Simulation summary

Task: estimate the HSE06 result for cubic NiCu₄Sn (space group F-43m, no. 216).
Answer: formation energy 0.10 eV atom⁻¹

Q: What does PET-MAD-S 1.6 (machine-learned potential) give for tetragonal Nb₂Pt (space group I4/mcm, no. 140)?
A: The formation energy is -0.48 eV atom⁻¹.

Q: What does r2SCAN give for rhombohedral ScAsS₃ (space group R3c, no. 161)?
A: The formation energy is -1.13 eV atom⁻¹.

Task: estimate the PET-OMat-S+D3(BJ) (machine-learned potential) result for Na5CuSb2 (space group R-3m).
Answer: formation energy -0.33 eV atom⁻¹

Task: estimate the r2SCAN result for hexagonal V₃ZnC₂ (space group P6₃/mmc, no. 194).
Answer: formation energy -0.54 eV atom⁻¹

Q: What does r2SCAN give for tetragonal LiCa₂NTe (space group P4/mmm, no. 123)?
A: The formation energy is -1.28 eV atom⁻¹.

Task: estimate the r2SCAN+rVV10 result for orthorhombic TlBiO₄ (space group Cmmm, no. 65) (remark: doubtful: the cells may differ in a second way, such as a distortion that only some of them made, so their differences needn't come from the stated change).
Answer: formation energy -0.88 eV atom⁻¹

Q: What does PET-OMAD-S (machine-learned potential) give for orthorhombic Hg₂MgTe₃ (space group Imm2, no. 44)?
A: The formation energy is -0.35 eV atom⁻¹.

Q: What does mBEEF give for Ba2ZnSeO6 (space group Fm-3m)?
A: The formation energy is -1.95 eV atom⁻¹.

Task: estimate the r2SCAN result for monoclinic Ba₂CaSnSe₄ (space group P2/m, no. 10).
Answer: formation energy -1.83 eV atom⁻¹

Task: estimate the MACE-MPA-0+D3(BJ) (machine-learned potential) result for monoclinic Mo₃S₃Se₂Te (space group Cm, no. 8).
Answer: formation energy -0.75 eV atom⁻¹

Task: estimate the PET-OMat-S (machine-learned potential) result for LiSr2LaSe4 (space group P2/m).
Answer: formation energy -1.87 eV atom⁻¹

Q: What does r2SCAN give for monoclinic NaGeH (space group P2₁/m, no. 11)?
A: The formation energy is -0.17 eV atom⁻¹.

Q: What does r2SCAN give for YAgS2 (space group P2/m)?
A: The formation energy is -1.58 eV atom⁻¹.

Q: What does MS-PBEl give for hexagonal Sc₂TaZn₆ (space group P6/mmm, no. 191) (remark: doubtful: it includes the strain energy of another functional's geometry)?
A: The formation energy is -0.24 eV atom⁻¹.

Q: What does PET-OMat-S (machine-learned potential) give for rhombohedral Be₂Mg₂SeTe₃ (space group R3m, no. 160)?
A: The formation energy is -0.67 eV atom⁻¹.